Calculations on WSeF2 (Pnnm, no. 58) with r2SCAN+U+rVV10 yield a volume per atom of 16.6 Å³ per atom.